DFT results

| Crystal | Symmetry | Functional | Result |
|---|---|---|---|
| monoclinic Y6Rh2C | P21/c, monoclinic | r²SCAN | single-crystal elastic constant C11 112 GPa; single-crystal elastic constant C12 50.9 GPa; single-crystal elastic constant C13 44.5 GPa; single-crystal elastic constant C22 101 GPa; single-crystal elastic constant C23 50.9 GPa; single-crystal elastic constant C33 83.4 GPa |
| hexagonal Mg2Al3B10 | P6/mmm, hexagonal | r²SCAN | single-crystal elastic constant C11 584 GPa; single-crystal elastic constant C12 82.1 GPa; single-crystal elastic constant C13 -20.6 GPa; single-crystal elastic constant C33 436 GPa; single-crystal elastic constant C44 40.0 GPa |
| rhombohedral Y3Rh2 | R-3, rhombohedral | r²SCAN | single-crystal elastic constant C11 116 GPa; single-crystal elastic constant C12 61.8 GPa; single-crystal elastic constant C13 66.4 GPa; single-crystal elastic constant C33 102 GPa; single-crystal elastic constant C44 22.1 GPa; single-crystal elastic constant C14 -4.2 GPa |
| tetragonal CdV2O4 | I41/a, tetragonal | r²SCAN+U | single-crystal elastic constant C16 0.9 GPa |
| triclinic C24H16HgMn2N4S6Sb2 | P-1, triclinic | r²SCAN+rVV10 | single-crystal elastic constant C11 22.4 GPa; single-crystal elastic constant C12 13.8 GPa; single-crystal elastic constant C13 9.9 GPa; single-crystal elastic constant C22 22.9 GPa; single-crystal elastic constant C23 8.8 GPa; single-crystal elastic constant C33 47.4 GPa |
| cubic Cu2HfGa | Fm-3m, cubic | r²SCAN | single-crystal elastic constant C11 182 GPa; single-crystal elastic constant C12 133 GPa; single-crystal elastic constant C44 67.5 GPa |
| monoclinic Ba4Zn2Ga3 | C2/m, monoclinic | r²SCAN | single-crystal elastic constant C44 9.6 GPa; single-crystal elastic constant C55 19.2 GPa; single-crystal elastic constant C66 16.9 GPa; single-crystal elastic constant C15 -2.9 GPa; single-crystal elastic constant C25 -1.4 GPa; single-crystal elastic constant C35 4.9 GPa |
| triclinic C7H10B2O5 | P-1, triclinic | r²SCAN+rVV10 | single-crystal elastic constant C45 6.0 GPa; single-crystal elastic constant C46 4.1 GPa; single-crystal elastic constant C56 5.5 GPa |
| triclinic C12H24CdN10O10 | P-1, triclinic | r²SCAN+rVV10 | single-crystal elastic constant C44 13.0 GPa; single-crystal elastic constant C55 7.8 GPa; single-crystal elastic constant C66 16.0 GPa; single-crystal elastic constant C14 -1.3 GPa; single-crystal elastic constant C15 0.7 GPa; single-crystal elastic constant C16 -3.8 GPa |
| orthorhombic Sr2AgAu2 | Immm, orthorhombic | r²SCAN | single-crystal elastic constant C44 20.0 GPa; single-crystal elastic constant C55 22.9 GPa; single-crystal elastic constant C66 27.6 GPa |
| monoclinic Rb3NaPbO4 | P21/c, monoclinic | r²SCAN | single-crystal elastic constant C46 -2.4 GPa |
| tetragonal Ba4InSb4 | P42/nmc, tetragonal | r²SCAN+rVV10 | single-crystal elastic constant C11 49.2 GPa; single-crystal elastic constant C12 32.5 GPa; single-crystal elastic constant C13 18.5 GPa; single-crystal elastic constant C33 58.5 GPa; single-crystal elastic constant C44 10.5 GPa; single-crystal elastic constant C66 24.4 GPa |
| Ta3V2W3 | Immm | r²SCAN | single-crystal elastic constant C11 366 GPa; single-crystal elastic constant C12 159 GPa; single-crystal elastic constant C13 147 GPa; single-crystal elastic constant C22 372 GPa; single-crystal elastic constant C23 176 GPa; single-crystal elastic constant C33 325 GPa |
| monoclinic Sr3InSn3 | C2/m, monoclinic | r²SCAN | single-crystal elastic constant C46 -8.1 GPa |
| tetragonal ScCu12 | I4/mmm, tetragonal | r²SCAN | single-crystal elastic constant C11 243 GPa; single-crystal elastic constant C12 91.1 GPa; single-crystal elastic constant C13 104 GPa; single-crystal elastic constant C33 222 GPa; single-crystal elastic constant C44 45.0 GPa; single-crystal elastic constant C66 34.9 GPa |
| tetragonal Cu2TaGe | P4/mmm, tetragonal | r²SCAN | single-crystal elastic constant C11 279 GPa; single-crystal elastic constant C12 156 GPa; single-crystal elastic constant C13 124 GPa; single-crystal elastic constant C33 240 GPa; single-crystal elastic constant C44 87.5 GPa; single-crystal elastic constant C66 121 GPa |
| monoclinic La2(SO4)3 | C2/c, monoclinic | r²SCAN | single-crystal elastic constant C44 15.8 GPa; single-crystal elastic constant C55 31.0 GPa; single-crystal elastic constant C66 22.8 GPa; single-crystal elastic constant C15 3.7 GPa; single-crystal elastic constant C25 5.8 GPa; single-crystal elastic constant C35 -10.1 GPa |
| SrLaCuGaO5 | Cc | r²SCAN | single-crystal elastic constant C46 -4.4 GPa |
| monoclinic Zn2Ti3O8 | C2/m, monoclinic | r²SCAN | single-crystal elastic constant C44 85.5 GPa; single-crystal elastic constant C55 75.4 GPa; single-crystal elastic constant C66 33.6 GPa; single-crystal elastic constant C15 -2.5 GPa; single-crystal elastic constant C25 -9.0 GPa; single-crystal elastic constant C35 -37.3 GPa |
| Y4IrAl3 | Pmm2 | r²SCAN | single-crystal elastic constant C11 72.1 GPa; single-crystal elastic constant C12 57.0 GPa; single-crystal elastic constant C13 58.0 GPa; single-crystal elastic constant C22 125 GPa; single-crystal elastic constant C23 49.9 GPa; single-crystal elastic constant C33 128 GPa |
| monoclinic CaVP4O12 | C2/c, monoclinic | r²SCAN+U | single-crystal elastic constant C11 74.0 GPa; single-crystal elastic constant C12 28.5 GPa; single-crystal elastic constant C13 28.9 GPa; single-crystal elastic constant C22 119 GPa; single-crystal elastic constant C23 58.4 GPa; single-crystal elastic constant C33 72.3 GPa |
| monoclinic VNiPd | C2/m, monoclinic | r²SCAN | single-crystal elastic constant C44 131 GPa; single-crystal elastic constant C55 73.5 GPa; single-crystal elastic constant C66 119 GPa; single-crystal elastic constant C15 26.2 GPa; single-crystal elastic constant C25 -4.4 GPa; single-crystal elastic constant C35 -1.9 GPa |
| tetragonal HfPd7As2 | I4/mmm, tetragonal | r²SCAN | single-crystal elastic constant C11 210 GPa; single-crystal elastic constant C12 134 GPa; single-crystal elastic constant C13 147 GPa; single-crystal elastic constant C33 187 GPa; single-crystal elastic constant C44 65.5 GPa; single-crystal elastic constant C66 43.1 GPa |
| hexagonal Au2HfAl | P63/mmc, hexagonal | r²SCAN | single-crystal elastic constant C11 226 GPa; single-crystal elastic constant C12 132 GPa; single-crystal elastic constant C13 113 GPa; single-crystal elastic constant C33 236 GPa; single-crystal elastic constant C44 57.1 GPa |